Within r2SCAN+rVV10, Fm-3m TiC(100) on Pnma CaTiO3(001) (remark: this method failed a lab check: work of separation) is found to have a work of separation of 1.41 J/m².
a film of PdSb<sub>2</sub>(110) [Pa-3] on RbO(011) [Immm] was studied in r2SCAN+rVV10 (remark: this method failed a lab check: work of separation), where its work of separation equals 0.44 J/m².
Fm-3m RbI(110) on P212121 Ag2GeO3(011) was studied in r2SCAN+rVV10, where its work of separation equals 0.79 J/m², its shortest distance across equals 2.62 Å and its interface dipole equals -1.02 eV.
P-3m1 Sb2Te(0001) on R-3m RbSmS2(0001) was studied in r2SCAN+rVV10 (remark: this method failed a lab check: work of separation), where its work of separation equals 0.23 J/m².
F-43m SiC(110) on Ia-3 Lu2O3(110) was studied in r2SCAN+rVV10, where its work of separation equals 1.96 J/m², its shortest distance across equals 1.67 Å and its interface dipole equals 2.59 eV.
Within r2SCAN+rVV10, I4/mmm TiH2(101) on Pbca HfO2(001) (remark: this method failed a lab check: work of separation) is found to have a work of separation of 1.57 J/m².
a film of Bi<sub>2</sub>S<sub>3</sub>(100) [Pnma] on BeSe(100) [F-43m] was studied in r2SCAN+rVV10, where its work of separation equals 0.49 J/m², its shortest distance across equals 2.01 Å and its interface dipole equals -1.26 eV.
Within r2SCAN+rVV10, a film of NiB(010) [Cmcm] on AgGaS<sub>2</sub>(101) [I-42d] (remark: this method failed a lab check: work of separation) is found to have a work of separation of 1.28 J/m².
Cmcm TiSi2(001) on Fm-3m CaSe(100) was studied in r2SCAN+rVV10 (remark: this method failed a lab check: work of separation), where its work of separation equals 0.59 J/m².
a film of PrMg(100) [Pm-3m] on TiNiSn(100) [F-43m] was studied in r2SCAN+rVV10 (remark: this method failed a lab check: work of separation), where its work of separation equals 2.49 J/m².
a film of MoP(10-10) [P-6m2] on AlAs(110) [F-43m] was studied in r2SCAN+rVV10 (remark: this method failed a lab check: work of separation), where its work of separation equals 1.14 J/m².
Within r2SCAN+rVV10, a film of Ta(110) [Im-3m] on LaRh(010) [Cmcm] is found to have a work of separation of 2.78 J/m², a shortest distance across of 2.51 Å and a contact potential of 2.20 eV.
a film of Sb<sub>2</sub>Se<sub>3</sub>(101) [Pnma] on RbHoO<sub>2</sub>(10-14) [R-3m] was studied in r2SCAN+rVV10, where its work of separation equals 0.25 J/m², its shortest distance across equals 2.83 Å and its interface dipole equals 1.01 eV.
a film of LaVO<sub>4</sub>(001) [P2<sub>1</sub>/c] on OsSb<sub>2</sub>(010) [Pnnm] was studied in r2SCAN+rVV10, where its work of separation equals 0.44 J/m², its shortest distance across equals 2.14 Å and its interface dipole equals -0.18 eV.
Within r2SCAN+rVV10, WO<sub>2</sub>(100) (tugarinovite structure) with a Pt<sub>3</sub>Sn(111) overlayer (remark: this method failed its lab check) is found to have a work of separation of 1.96 J/m², a work of adhesion (at most twice the metal's surface energy) of 1.96 J/m² and a contact angle of 81 degrees.
a film of Mo<sub>2</sub>C(101) [Pbcn] on HoTe(100) [Fm-3m] was studied in r2SCAN+rVV10, where its work of separation equals 2.16 J/m², its shortest distance across equals 2.26 Å and its contact potential equals 0.74 eV.
a film of GeTe(11-20) [R3m] on TiO<sub>2</sub>(110) [P4<sub>2</sub>/mnm] was studied in r2SCAN+rVV10, where its work of separation equals 0.38 J/m², its shortest distance across equals 1.91 Å and its interface dipole equals -0.25 eV.
Within r2SCAN+rVV10, a film of BaSrTi<sub>2</sub>O<sub>6</sub>(110) [I4mm] [perovskite (100)] on Sb<sub>2</sub>Se<sub>3</sub>(100) [Pnma] is found to have a work of separation of 0.40 J/m², a shortest distance across of 2.67 Å and an interface dipole of 0.41 eV.
Within r2SCAN+rVV10, MoN(10−11) (δ-MoN structure) with a Bi(0001) overlayer is found to have a work of separation of 1.25 J/m², a contact angle of 0 degrees and a spacing of 2.39 Å.
Within r2SCAN+rVV10, Pm-3m LiTl(111) on Fm-3m ZrO2(111) (remark: this method failed a lab check: work of separation) is found to have a work of separation of 0.66 J/m².
Within r2SCAN+rVV10, a film of As<sub>2</sub>Te<sub>3</sub>(201) [C2/m] on Cu<sub>2</sub>CdGeTe<sub>4</sub>(001) [I-42m] is found to have a work of separation of 0.28 J/m², a shortest distance across of 2.61 Å and an interface dipole of -0.27 eV.
a film of ErSb(100) [Fm-3m] on ZrS<sub>2</sub>(0001) [P-3m1] was studied in r2SCAN+rVV10 (remark: this method failed a lab check: work of separation), where its work of separation equals 0.53 J/m².
Within r2SCAN+rVV10, a film of CuAlTe<sub>2</sub>(110) [I-42d] on SnS(100) [Pnma] is found to have a work of separation of 0.29 J/m², a shortest distance across of 2.89 Å and an interface dipole of 0.43 eV.
Fm-3m Pt(100) on Fm-3m RbI(100) was studied in r2SCAN+rVV10 (remark: this method failed a lab check: work of separation), where its work of separation equals 0.78 J/m².
a film of Ni<sub>3</sub>Sn<sub>4</sub>(20-1) [C2/m] on NiCl<sub>2</sub>(0001) [R-3m] was studied in r2SCAN+rVV10 (remark: this method failed a lab check: work of separation), where its work of separation equals 0.33 J/m².
Ga<sub>2</sub>O<sub>3</sub>(11−20) (corundum structure) with an Ag(111) overlayer was studied in r2SCAN+rVV10 (remark: this method failed a lab check: a work of adhesion's change between two substrates), where its work of separation equals 0.83 J/m², its work of adhesion (at most twice the metal's surface energy) equals 0.83 J/m² and its contact angle equals 109 degrees.
a film of MnSb(10-10) [P6<sub>3</sub>/mmc] on Ti<sub>9</sub>Se<sub>2</sub>(010) [Pbam] was studied in r2SCAN+rVV10, where its work of separation equals 1.77 J/m² and its shortest distance across equals 2.62 Å.
SrO-ended SrTiO<sub>3</sub>(001) (cubic perovskite structure) with a Sr(111) overlayer was studied in r2SCAN+rVV10 (remark: this method failed its lab check), where its work of separation equals 0.89 J/m², its work of adhesion (at most twice the metal's surface energy) equals 0.86 J/m² and its contact angle equals 0 degrees.
Within r2SCAN+rVV10, Pm-3m YbPd(110) on P-3m1 La2O2Se(01-11) (remark: this method failed a lab check: work of separation) is found to have a work of separation of 1.08 J/m².
Within r2SCAN+rVV10, Cmcm CaAg(010) on P-3m1 La2O2S(0001) (remark: this method failed a lab check: work of separation) is found to have a work of separation of 0.73 J/m².
a film of Mn<sub>3</sub>Ga(001) [I4/mmm] on Si<sub>3</sub>N<sub>4</sub>(10-10) [P31c] was studied in r2SCAN+rVV10 (remark: this method failed a lab check: work of separation), where its work of separation equals 2.77 J/m².
Within r2SCAN+rVV10, TiSi-ended Ti<sub>5</sub>Si<sub>3</sub>(0001) (Mn5Si3 structure) with an Ir(111) overlayer (remark: this method failed its lab check) is found to have a work of separation of 5.43 J/m² and a work of adhesion (at most twice the metal's surface energy) of 5.43 J/m².